Calculated properties

CdMgS<sub>2</sub> [P3m1] / GGA-PBEsol / theoretical energy band gap: 1.77 eV
B2PSb [R3m], at 8 GPa / GGA-PBEsol / theoretical energy band gap: 0.16 eV
Hf<sub>3</sub>ZrO<sub>8</sub> [P-4m2] / GW (G₀W₀@PBE) / theoretical energy band gap: 6.01 eV
ZrWN<sub>2</sub> [P-6], -1.5% biaxial strain in the (10-10) plane, other dimensions held / AM05 / theoretical energy band gap: 0.00 eV
Hf<sub>3</sub>SSe<sub>5</sub> [P3m1], at 1 GPa / PBE0 / theoretical energy band gap: 1.52 eV
famatinite Ga<sub>3</sub>AlAs<sub>4</sub> / HSE06@PBE / theoretical energy band gap: 1.59 eV; vs lab value: Ga0.75Al0.25As (alloy, F-43m): band gap = 1.81 eV (film, 300 K, direct, reflectivity)
LiYPCl [R3m], +2.25% biaxial strain in the (0001) plane, other dimensions held / AM05 / theoretical energy band gap: 2.03 eV
Sn2TeSSe2, 2D sheet, in-plane ε_xx = ε_yy = +0.75% / HSEsol / theoretical energy band gap: 0.00 eV